Within PBEsol on HSE06 geometries, an As–Be defect pair (As$_\text{Si}$–Be$_\text{Si}$) in 4H-silicon carbide (4H polytype, charge 0, spin 1/2, on the hexagonal site of Si and the quasi-cubic site of Si, about C1 symmetry, nucleus: C with 1 Be at 1.82 Å and 3 Si at 1.84 to 1.86 Å, 3.2 Å from the atom with the most spin) is found to have an isotropic ¹³C hyperfine coupling a of 7.54 MHz, an axial ¹³C hyperfine coupling b (A∥ = a + 2b) of 6.66 MHz and a net spin on the atom (in its Voronoi cell) of 0.062 electrons.
Within PBEsol on HSE06 geometries, a B–Sn defect pair (B$_\text{C}$–Sn$_\text{C}$) in cubic carbon [Fd-3m] (charge 0, spin 1/2, about C3v symmetry, nucleus: C with 4 C at 1.51 to 1.56 Å, 4.37 Å from the atom with the most spin, mean of 3 alike) is found to have an isotropic ¹³C hyperfine coupling a of 3.45 MHz, an axial ¹³C hyperfine coupling b (A∥ = a + 2b) of 1.73 MHz and a net spin on the atom (in its Voronoi cell) of 0.013 electrons.